{"formula": "As1 Cu1 Se1 Si1", "sg": "R3m", "xc": "GGA-PBEsol", "formation enthalpy [eV atom⁻¹]": -0.16}
{"formula": "Co1 Ni3 Rh2 Ti2", "sg": "Fmmm", "xc": "GGA-PBEsol", "mean atomic volume [Å^3/atom]": 12.1}
{"formula": "Ag1 Bi1 Sr1", "sg": "I4_1md", "case": "at 4 GPa", "xc": "MACE-MPA-0 (machine-learned potential)", "remark": "without LO-TO splitting", "highest Γ-point phonon frequency [cm^-1]": 165}
{"formula": "La2Ge2Se", "sg": "R-3m", "case": "+0.75% shear strain between [0001] and [11-20]", "xc": "PET-OMat-S (machine-learned potential)", "minimum optical phonon frequency ω_min at the Γ point (imaginary modes negative) [cm^-1]": 84.13}